r²SCAN predicts that Ti7MoN8 (space group Fm-3m, no. 225) (remark: has imaginary modes) has a most imaginary phonon frequency of -187 cm-1 and a highest phonon frequency of 627 cm-1.

r²SCAN predicts that Cr3TaS8 (space group R-3m, no. 166) (remark: has imaginary modes) has a most imaginary phonon frequency of -21 cm-1 and a highest phonon frequency of 385 cm-1.

r²SCAN predicts that Zr3SnO8 (space group I-42m, no. 121) (remark: has imaginary modes) has a most imaginary phonon frequency of -38 cm-1, a highest phonon frequency of 749 cm-1 and a highest longitudinal phonon frequency at gamma of 746 cm-1.

r²SCAN predicts that ordered Ba0.125Sr0.875TiO3 (space group Pm-3m, no. 221) (remark: has imaginary modes) has a most imaginary phonon frequency of -107 cm-1 and a highest phonon frequency of 830 cm-1.

r²SCAN gives Ba2RuF8 (space group C2/m, no. 12) (remark: has imaginary modes) a most imaginary phonon frequency of -13 cm-1, a highest phonon frequency of 680 cm-1 and a highest longitudinal phonon frequency at gamma of 680 cm-1.

r²SCAN+U gives Bi2CoFeO6 (space group P4mm, no. 99) (remark: has imaginary modes) a most imaginary phonon frequency of -31 cm-1, a highest phonon frequency of 746 cm-1 and a highest longitudinal phonon frequency at gamma of 745 cm-1.

r²SCAN gives SrYAlS4 (space group P21/m) (remark: has imaginary modes) a most imaginary phonon frequency of -76 cm-1, a highest phonon frequency of 528 cm-1 and a highest longitudinal phonon frequency at gamma of 528 cm-1.

r²SCAN gives RhGa3 (space group P42/mnm, no. 136) (remark: has imaginary modes) a most imaginary phonon frequency of -31 cm-1 and a highest phonon frequency of 308 cm-1.

r²SCAN predicts that CaTaBO5 (space group C2/c, no. 15) (remark: has imaginary modes) has a most imaginary phonon frequency of -93 cm-1 and a highest phonon frequency of 1022 cm-1.

r²SCAN predicts that BiScO3 (space group C2/m) (remark: has imaginary modes) has a most imaginary phonon frequency of -44 cm-1, a highest phonon frequency of 642 cm-1 and a highest longitudinal phonon frequency at gamma of 632 cm-1.

r²SCAN predicts that BaTeF6 (space group C2/m, no. 12) (remark: has imaginary modes) has a most imaginary phonon frequency of -104 cm-1 and a highest phonon frequency of 550 cm-1.

r²SCAN gives Bi6NbO12 (space group R-3) (remark: has imaginary modes) a most imaginary phonon frequency of -27 cm-1.